Calculated properties

Within r2SCAN meta-GGA, K3Cr11S18 in C2/m, No. 12 is found to have a mass-specific isochoric heat capacity at 298 K of 0.559 J/(g K).

MgPdO3 in R3c, No. 161 (at 300 kelvin) was studied in r2SCAN meta-GGA, where its phonon frequency at which cumulative κ_lat reaches 50% of the total equals 96 cm-1 and its phonon frequency at which cumulative κ_lat reaches 90% of the total equals 198 cm-1.

Within r2SCAN meta-GGA, Ba2Cu2SeSF2 in P4mm, No. 99 (remark: signs depend on the cell's orientation) is found to have a piezo constant e15 of 0.07 C/m2, a piezo constant e31 of 0.08 C/m2 and a piezo constant e33 of 0.06 C/m2.

Free carriers (electrons) in half-Heusler magnesium silver antimonide was studied in r²SCAN + spin-orbit coupling (remark: The undoped crystal's own electrons and holes change the coefficient by 10 μV/K or more up to 10²¹ per cm³ at 300 K, up to 10²¹ at 600 K and up to 10²¹ at 900 K, and the second set's often at heavier doping and lower temperature too. Those values hang on the overlap, and on giving electrons and holes the same relaxation time. r2SCAN can close a real gap. HSE06 gives these bands no gap), where its maximum PF/τ at 300 K equals 0.79 ×10¹⁰ W/(m K² s), its maximum PF/τ at 600 K equals 3.1 ×10¹⁰ W/(m K² s) and its maximum PF/τ at 900 K equals 6.8 ×10¹⁰ W/(m K² s).